CrPd₆Cu₅ intermetallic [Cmmm, No. 65] by r2SCAN meta-GGA => formation enthalpy -0.13 eV atom⁻¹
iron tin fluoride (FeSn₂F₆) [P1̄, No. 2] by r²SCAN+U+rVV10 => valence-band separation Ev1 − Ev2 within the VBM spin channel 0.66 eV
C₆H₁₈N₄O₆ [P2₁/c, No. 14] by r²SCAN+rVV10 shifted to the HSE06 gap => direct absorption edge (α = 1 μm⁻¹) 5.82 eV, theoretical onset–gap separation (E_onset − E_gap) 0.16 eV, direct absorption edge (α = 10 μm⁻¹) 6.83 eV, direct absorption coefficient at 589 nm 0.00 per μm, η_max of an ideal 0.5 μm thick solar cell (direct transitions only) 0.0 %
plutonium antimonide [P4/mmm, No. 123] by r²SCAN+rVV10 => formation enthalpy -0.87 eV atom⁻¹ [experiment: PuSb (Fm-3m): formation enthalpy = -150 kJ/mol (298 K)]